DFT results

formula, system, method, remark, IP [eV]
HfZrN2Br2, "2D form, uniaxial strain of +3% in the sheet plane, transverse to the shortest primitive vector", r²SCAN, doubtful, 6.5